DFT (r2SCAN) run on Ba5Pa4O15 (#165) finished: B_0 = 96 GPa
DFT (r2SCAN) run on LaZnPO (#129) finished: B_0 = 80 GPa
r2SCAN+rVV10 run on kesterite copper cadmium tin sulfide finished: B_0 = 75 GPa
r2SCAN+rVV10 run on Sr7Sn10As12 (#10) finished: B_0 = 47 GPa
DFT (r2SCAN) run on Zr3O3N2 (#15) finished: B_0 = 75 GPa
DFT (r2SCAN) run on Cs2K2ZnIn2As4 (Pccm) finished: B_0 = 19 GPa
DFT (r2SCAN) run on BaGa2Se3S (#40) finished: B_0 = 31 GPa
DFT (r2SCAN) run on CsTiV2W8Si22N44 (#6) finished: B_0 = 73 GPa
DFT (r2SCAN) run on Nb3AlSi2Sb3 (#59) finished: B_0 = 136 GPa
DFT (r2SCAN) run on Ca3HfSnO7 (#9) finished: B_0 = 148 GPa
DFT (r2SCAN) run on GdPaO4 (Pmmn) finished: B_0 = 200 GPa
DFT-PBEsol run on ScRu3Be2Al6 (#191) finished: B_0 = 150 GPa
r2SCAN+rVV10 run on KCu2PSe4 (#152) finished: B_0 = 48 GPa
DFT (r2SCAN) run on V5ReSi2 (#115) finished: B_0 = 236 GPa
DFT (r2SCAN) run on Zr5Pb4 (P63/mcm) finished: B_0 = 103 GPa
DFT (r2SCAN) run on germanium dioxide (#148) finished: B_0 = 13 GPa [measured: GeO2 (rutile type, P42/mnm): bulk modulus = 265 GPa (K' fixed at 4, high-pressure X-ray diffraction)]